{"formula": "amorphous SiO2 with 4.1 OH per nm²", "case": "reaction O-H* + RuO4 → O-RuO3(OH)* at a full inhibitor layer of 1,3-dimethylimidazol-2-ylidene (bound by IMe + H* → C5H9N2*; 0.7 per nm²), 1.45 nm² cell, gas at 10 Pa", "xc": "transition-state theory on r²SCAN+rVV10", "remark": "not checked against measurements; one patch of a glass that a learned potential made; the slab has a lower form; with estimated vibrations", "log10 of the prefactor of the reaction from the adsorbed state in s⁻¹ at 250 °C": 11.2, "log10 of the surface reaction rate constant relative to the adsorbed state, k in s⁻¹, T = 250 °C": -1.5}
{"formula": "the gas-phase ligand exchange CuCl + Al(C2H5)3 → Cu(C2H5) + Al(C2H5)2Cl", "xc": "ωB97X-D3(BJ)", "Cu-C distance (new bond, first product) [Å]": 1.92, "Mayer bond order between the newly bonded Cu and C atoms in the first product": 1.09, "net atomic charge of Cu in the first product by Hirshfeld partitioning [e]": 0.26, "distance between the newly bonded Al and Cl atoms in the second product [Å]": 2.11, "Mayer bond order of the second product's new aluminum–chlorine bond": 1.14, "Hirshfeld charge on Al in the second product [e]": 0.56}
{"formula": "an isolated pair of neutral Cu and Rb atoms", "case": "lowest electronic state found, spin-unrestricted", "xc": "scalar-relativistic r²SCAN", "twice the total spin projection (2S_z) at 0.6 Å": 2, "twice the total spin projection (2S_z) at 0.7 Å": 0.00, "twice the total spin projection (2S_z) at 0.8 Å": 0.00, "twice the total spin projection (2S_z) at 0.9 Å": 0.00, "twice the total spin projection (2S_z) at 1 Å": 0.00, "twice the total spin projection (2S_z) at 1.1 Å": 0.00}
{"formula": "Si", "sg": "Fd-3m, no. 227", "case": "interstitial N at the Frank partial of interstitial type, Burgers vector 1/3⟨111⟩, line along ⟨110⟩, fault plane (111), core structure: 5/7 ring, with every atom fourfold, one defect per 15.4 Å of line", "xc": "r²SCAN", "remark": "not checked against measurements", "Fermi level above the bulk VBM at which the defect at the core changes between charge states +1 and 0 [eV]": 0.24, "bulk defect level (+1/0) above E_v [eV]": 0.24, "bulk defect level (0/-1) above E_v [eV]": 0.57}